DFT results

We ran r2SCAN+U on PuInTl2Br6 (#14) and found that its n(Tl 6s) per atom summed over filled states is 2.0, its normalized first moment of the occupied Tl 6s projected density of states about the VBM is -4.13 eV, its n(Tl 6p) per atom summed over filled states is 0.7, its n(In 5s) per atom summed over filled states is 1.9, its normalized first moment of the occupied In 5s projected density of states about the VBM is -2.37 eV and its n(In 5p) per atom summed over filled states is 0.8.
We ran r2SCAN on Cu4TiS4 (I-42m) and found that its n(Cu 3d) per atom summed over filled states is 9.7, its normalized first moment of the occupied Cu 3d projected density of states about the VBM is -2.05 eV, its n(Ti 3d) per atom summed over filled states is 3.0, its normalized first moment of the occupied Ti 3d projected density of states about the VBM is -2.88 eV, its n(S 3p) per atom summed over filled states is 4.8 and its normalized first moment of the occupied S 3p projected density of states about the VBM is -4.04 eV.
We ran r2SCAN on GaPd2LaSi (#129) and found that its n(Ga 4s) per atom summed over filled states is 1.1, its barycentre of the filled part of the Ga 4s band referenced to the Fermi energy is -6.33 eV, its n(Ga 4p) per atom summed over filled states is 2.1, its barycentre of the filled part of the Ga 4p band referenced to the Fermi energy is -2.73 eV, its n(Si 3p) per atom summed over filled states is 2.8 and its barycentre of the filled part of the Si 3p band referenced to the Fermi energy is -3.17 eV.
We ran r2SCAN+rVV10 on C6H22N4OS3Sn (#2) and found that its n(N 2p) per atom summed over filled states is 3.8, its normalized first moment of the occupied N 2p projected density of states about the VBM is -6.30 eV, its n(H 1s) per atom summed over filled states is 0.6, its normalized first moment of the occupied H 1s projected density of states about the VBM is -6.19 eV, its n(Sn 5s) per atom summed over filled states is 1.2 and its normalized first moment of the occupied Sn 5s projected density of states about the VBM is -7.74 eV.